Simulation summary

Formula; Symmetry; Functional; Result
Li4MnPu3Se8; R-3m; r²SCAN; "principal EFG component Vzz at the Mn site 0.18 ×10²¹ V/m²; EFG asymmetry parameter η at the Mn site 0.00; Mn quadrupolar coupling magnitude 1.46 MHz; highest Mn NQR frequency 0.439 MHz"
Mg3CuAu4; P4/mmm; r²SCAN; mean atomic volume 16.7 Å³ per atom
Tl4La3CeSe8; R-3m; r2SCAN+rVV10; "size of the spin moment per cerium atom with spin-orbit interaction included 1.00 μ_B; total spin magnetization with SOC 0.99 μB per formula unit"
Sc2HfPt9; P4/mmm; r²SCAN; "PDOS(EF) of scandium 3d orbitals per eV per atom of Sc 0.12; PDOS(EF) of hafnium 5d orbitals per eV per atom of Hf 0.15; PDOS(EF) of platinum 5d orbitals per eV per atom of Pt 0.60"
SrCaGa2; Cmcm; r²SCAN; "PDOS(EF) of strontium 4d orbitals per eV per atom of Sr 0.74; PDOS(EF) of calcium 3d orbitals per eV per atom of Ca 0.60; PDOS(EF) of gallium 4s orbitals per eV per atom of Ga 0.027; PDOS(EF) of gallium 4p orbitals per eV per atom of Ga 1.06"
GeVO(PO4); P-1; HSE06; max. abs. magnetic moment per V atom (within atomic spheres) 1.54 μ_B
LiCe2N3; Immm; r²SCAN; theoretical band gap 1.22 eV
AgAuSn4; I-4m2; r²SCAN; formation energy from the elements 0.10 eV per atom